Task: estimate the r2SCAN+rVV10 result for C9H11BO4 (space group P-1).
Answer: splitting of the top two valence bands 0.01 eV

Task: estimate the r2SCAN+rVV10 shifted to the HSE06 gap result for Rb2OsO3 (space group #176).
Answer: direct-transition absorption onset at α = 1 × 10⁴ cm⁻¹ 3.24 eV, calculated excess of the optical onset over the energy gap 0.01 eV, direct-transition absorption onset at α = 10 × 10⁴ cm⁻¹ 3.26 eV, α_dir(589 nm) 0.00 per μm and maximum theoretical PV efficiency for a 0.5-micrometer-thick absorber (direct absorption only) 0.6 %

Q: What does r2SCAN give for TaMn4Ir (space group #216)?
A: The Mn–Mn nearest-neighbor distance is 2.40 angstrom, the first-neighbor distance r(Mn–Ir) is 2.85 angstrom and the first-neighbor distance r(Ta–Mn) is 2.86 angstrom.

Q: What does r2SCAN give for SrAg10Ga2 (space group #69)?
A: The atomic volume is 18.8 Å3/atom.

Task: estimate the r2SCAN result for YPt2GaSi (space group #129).
Answer: average net Bader charge per Y atom 1.84 e, average net Bader charge per Pt atom -1.65 e, average net Bader charge per Ga atom 0.40 e and average net Bader charge per Si atom 1.06 e

Task: estimate the r2SCAN result for BaGdSi4N7 (space group #186).
Answer: average Bader volume of Ba 22.2 Å3, average Bader volume of Gd 14.0 Å3, average Bader volume of Si 3.5 Å3 and average Bader volume of N 15.6 Å3

Task: estimate the r2SCAN result for Zr4NiZn (space group #97).
Answer: atomic volume 19.1 Å3/atom

Task: estimate the r2SCAN+U result for Sr4MnTi3O12 (space group #229).
Answer: average Bader volume of Sr 15.3 Å3, average Bader volume of Mn 6.6 Å3, average Bader volume of Ti 6.6 Å3 and average Bader volume of O 12.2 Å3

Q: What does r2SCAN give for CdAl4P4Se (space group R3m)?
A: The conduction-band effective mass is 0.38 m0.

Task: estimate the r2SCAN+rVV10 result for SbAtBr2 (space group #12).
Answer: in-plane conduction-band effective mass 0.41 m0, electron density-of-states effective mass 0.54 m0, CB effective density of states at 300 K 9.9e+18 cm⁻³, E_CB2 − E_CB1 0.31 eV, effective mass of a hole (m*h) 0.80 m0 and hole effective mass parallel to the layers 0.88 m0

Q: What does r2SCAN give for ScW (space group #129)?
A: The interband imaginary permittivity ε″ at 0.5 eV is 60, the interband imaginary permittivity ε″ at 0.75 eV is 37, the interband imaginary permittivity ε″ at 1 eV is 48, the interband imaginary permittivity ε″ at 1.25 eV is 41, the interband imaginary permittivity ε″ at 1.5 eV is 27 and the interband imaginary permittivity ε″ at 2 eV is 19.

Q: What does r2SCAN+rVV10 shifted to the HSE06 gap give for Mg(NO3)2·6H2O (space group #14)?
A: The direct-transition absorption onset at α = 1 × 10⁴ cm⁻¹ is 5.86 eV, the calculated excess of the optical onset over the energy gap is 0.17 eV, the direct-transition absorption onset at α = 10 × 10⁴ cm⁻¹ is 6.58 eV, the α_dir(589 nm) is 0.00 per μm and the maximum theoretical PV efficiency for a 0.5-micrometer-thick absorber (direct absorption only) is 0.0 %.

Q: What does r2SCAN give for ordered ZnSe0.8S0.2 (space group #156)?
A: The modulus of rigidity (G) is 30.4 GPa, the Young's modulus E is 79.1 GPa, the Poisson's coefficient ν is 0.30, the density is 5.07 g/cm³, the bulk modulus B is 67.1 GPa and the universal anisotropic index is 0.23.

Task: estimate the r2SCAN+U result for MnIrO4 (space group #14).
Answer: magnetic moment 0.00 μB/atom

Task: estimate the r2SCAN result for Zn4In2Ga5 (space group #12).
Answer: first-neighbor distance r(Zn–Ga) 2.56 angstrom and first-neighbor distance r(In–Ga) 2.85 angstrom

Q: What does r2SCAN give for BaMg12Au6 (space group #166) (remark: metallic, and in good metals electrons carry most of the heat)?
A: The bulk/shear modulus ratio is 2.45, the P-wave velocity VP is 3.35 km/s, the speed of sound (transverse waves) is 1.72 km/s, the average speed of sound is 1.93 km/s, the Debye temperature θD is 204 K and the κph,min is 0.48 W/mK.

Task: estimate the r2SCAN result for Au4GaGe (space group P2/m).
Answer: abs. cross section per particle volume (small sphere in water, 400–700 nm) 14 μm²/μm³ and abs. cross section per particle volume (small sphere in water, 700–1350 nm) 2.8 μm²/μm³

Q: What does r2SCAN give for K3Os2P3 (space group #11)?
A: The mean ε2 over 800–2500 nm (interband only, no Drude term) is 8.6.

Task: estimate the r2SCAN result for LaCeCu2Ge2 (space group #164).
Answer: magnetic moment 0.17 μB/atom

Task: estimate the r2SCAN result for Ni4AuS8 (space group F-43m).
Answer: first-neighbor distance r(Ni–S) 2.26 angstrom and first-neighbor distance r(Au–S) 2.37 angstrom

Task: estimate the r2SCAN result for TaAl5 (space group #182).
Answer: average Bader volume of Ta 23.2 Å3 and average Bader volume of Al 14.5 Å3

Task: estimate the r2SCAN result for V2CrSi (space group Ama2).
Answer: C11 403 GPa, C12 132 GPa, C13 131 GPa, C22 404 GPa, C23 158 GPa and C33 406 GPa

Q: What does r2SCAN+rVV10 give for Cs5InCl6 (space group C2/m)?
A: The calculated minimum direct band gap is 4.26 eV.

Task: estimate the r2SCAN result for Mg30ZnAlO32 (space group #123).
Answer: first-neighbor distance r(Al–O) 1.87 angstrom, first-neighbor distance r(Mg–O) 2.02 angstrom and first-neighbor distance r(Zn–O) 2.19 angstrom

Q: What does r2SCAN+rVV10 give for K2Y2ZrS6 (space group #12)?
A: The hole mass along the b-axis is 0.56 m0, the mh* along a is 0.60 m0 and the hole effective mass perpendicular to the ab plane is 14 m0.

Q: What does r2SCAN give for AlCm3TiS7 (space group P63)?
A: The occupation n_3p per Al atom is 1.6, the Cm 6d electron count per atom (filled states) is 1.8, the Cm 5f electron count per atom (filled states) is 7.2, the ε_5f − E_VBM (Cm, occupied states) is -3.93 eV, the occupation n_3d per Ti atom is 2.8 and the DOS-weighted average of E − E_VBM over occupied Ti 3d states is -2.11 eV.

Task: estimate the r2SCAN + SOC result for Ca5N2Se2 (space group #12).
Answer: VB spin splitting 0.00 meV, spin-splitting coefficient αVB 0.00 eV Å, conduction-band spin splitting 0.00 meV and conduction-band spin-splitting coefficient α 0.00 eV Å

Task: estimate the HSE06 result for La4AsP3 (space group Cmmm).
Answer: calculated energy band gap 0.07 eV

Q: What does r2SCAN give for Ni3AuZn2 (space group P4/mmm)?
A: The hyperbolic window width is 0.00 eV and the mean ε2 over 800–2500 nm (interband only, no Drude term) is 40.

Q: What does r2SCAN give for LaNiIrGe2 (space group P4/nmm)?
A: The heat of formation is -0.82 eV/atom.

Task: estimate the HSE06 result for Sr3LaMn4O10 (space group #6).
Answer: largest unsigned sphere-projected magnetic moment among manganese sites 3.52 Bohr magnetons

Q: What does r2SCAN give for Ca2ScTaN4 (space group P2/m)?
A: The cohesive energy including spin-orbit coupling is 5.98 eV/atom.